Computed values

Task: estimate the r²SCAN result for Sc<sub>2</sub>ZrO [Cmmm].
Answer: interband contribution to ε<sub>2</sub> at 0.5 eV 59, interband contribution to ε<sub>2</sub> at 0.75 eV 34, interband contribution to ε<sub>2</sub> at 1 eV 36, interband contribution to ε<sub>2</sub> at 1.25 eV 25, interband contribution to ε<sub>2</sub> at 1.5 eV 20 and interband contribution to ε<sub>2</sub> at 2 eV 15

Task: estimate the r²SCAN result for Nb<sub>2</sub>Ir<sub>2</sub>Au [P4/mbm].
Answer: niobium electric field gradient (V<sub>zz</sub>) 10.6 ×10²¹ V/m², η<sub>Q</sub>(Nb) 0.49, Nb quadrupolar coupling magnitude 82.0 MHz and highest-frequency Nb NQR line 13.4 MHz

Task: estimate the r²SCAN result for NaBeB3O6 [Pna21].
Answer: C<sub>11</sub> 45.2 GPa, C<sub>12</sub> 19.1 GPa, C<sub>13</sub> 33.8 GPa, C<sub>22</sub> 69.0 GPa, C<sub>23</sub> 2.6 GPa and C<sub>33</sub> 42.5 GPa

Task: estimate the r²SCAN result for Ba<sub>3</sub>SrNb<sub>2</sub>O<sub>9</sub> [P-3m1].
Answer: slope of E<sub>g</sub> versus pressure 4.1 meV/GPa, theoretical band gap volume deformation potential -0.38 eV, theoretical direct-gap volume deformation potential a<sub>V</sub> -1.01 eV and bulk modulus B 92.6 GPa

Task: estimate the r²SCAN result for Sc<sub>6</sub>AuZn<sub>5</sub> [Cmmm].
Answer: formation energy -0.49 eV per atom

Task: estimate the r²SCAN+U shifted to the HSE06 gap result for Li<sub>4</sub>CoCrO<sub>6</sub> [C2].
Answer: c-axis refractive index at 589 nm 2.24, refractive index at 589 nm normal to the bc plane 2.56 and refractive index along the b axis at 589 nm 2.57

Q: What does r²SCAN+rVV10 give for Ba2AlSbAs [P21/m]?
A: The formation energy is -1.02 eV per atom.

Q: What does r²SCAN give for Sr<sub>2</sub>Pt<sub>4</sub>AlGe<sub>3</sub> [P-4m2]?
A: The density of states at the Fermi level is 0.49 per eV per atom.